Calculated properties

C20H18 [C2], +2.4% biaxial strain in the (001) plane by B1WC -> calculated smallest valence-to-conduction band gap at the same k-point 4.247 eV
C₆H₁₀S₂ [P2₁/c], +1.5% (001) biaxial strain by HSE06+D3 -> calculated band-gap energy 4.8 eV
HRhS₂ [Pmn2₁] by rev-vdW-DF2 -> volume per atom 16 A^3/atom
KCdCO₃H [P6̄m2] by LDA -> me* 0.33 m_e
Hg3Zn3SSe5 [P3m1], +2.4% biaxial strain in the (0001) plane by Stillinger-Weber (force field) -> volume per atom 25 A^3/atom
CoNi₇B₄ (cobalt nickel boride) [Amm2], +1% uniaxial deformation along [001] by SOGGA -> N(E) within ~0.4 eV of EF 0.727 states/eV per atom, spin polarization P close to the Fermi level -7.22 %, largest atomic spin magnetic moment 0.504 Bohr magnetons
HfZrTiSiSe8 [I-4] by GGA-PBEsol -> heat of formation -0.9 eV atom⁻¹
Nb-Ga-Bi compound Nb₆GaBi [Pm3̄] by r²SCAN -> volume per atom 18 A^3/atom
Ni-In compound Ni₃In [P6₃/mmc] by GGA-PBEsol -> net magnetization 0.1 μB/atom
Na₂InBiI₆ (sodium indium bismuth iodide) [R3], +0.5% (0001) biaxial strain by HSE -> calculated band-gap energy 2.3 eV
Rb₂BaIrO₄ (rubidium barium iridium oxide) [P4̄m2] by optPBE-vdW -> net magnetization 0.0 μB/atom
V-Cr compound V₄Cr [R3̄m] by GGA-PBEsol -> N(E) within ~0.2 eV of EF 1.407 states/eV per atom